According to r2SCAN+D3(BJ), TiZrMg₂ (space group P4mm) has a computed VBM–CBM gap of 0.00 eV.

According to DFT (r2SCAN), Mg3CdS3Se (space group Pmmm) has a computed VBM–CBM gap of 1.60 eV.

According to evGW0@r2SCAN, In₂SrP₂ (space group C2/m) has a computed VBM–CBM gap of 0.97 eV.

At the HISS level, the (111) surface of YbIn3 (space group Pm-3m) (13.2 Å film) shows a computed VBM–CBM gap of 0.00 eV.

At the GW (G0W0@HSE06) level, Cu₄Y₄O₄SeS₃ (space group I4mm) shows a computed VBM–CBM gap of 2.55 eV.

At the hybrid DFT (HSE06) level, a (0001) slab of Ga₄Ir₂Sc (space group R3̄m) (film 20.7 angstroms in thickness) shows a computed VBM–CBM gap of 0.00 eV.

According to hybrid DFT (HSE06), Al₅CuMoLa (space group C2) has a computed VBM–CBM gap of 0.00 eV.

At the DFT (r2SCAN) level, In₂Sr₃As₄ (space group C2/m) shows a computed VBM–CBM gap of 0.48 eV.

At the PBEsol+DMFT level, Co₉Zr₂Hf (space group R3̄m) shows a computed VBM–CBM gap of 0.00 eV.

According to hybrid DFT (HSE06), SmFeO₃ (samarium orthoferrite) (space group Pnma) (remark: doubtful) has a computed VBM–CBM gap of 0.92 eV. When SmFeO3 (Pnma) is measured, the optical gap is 2.06 eV.

At the DFT-PBEsol level, LiAs (space group P21/c) shows a computed VBM–CBM gap of 0.29 eV.

According to SCAN, PdRb₂H₄ (space group P4₂/mnm) has a computed VBM–CBM gap of 3.33 eV.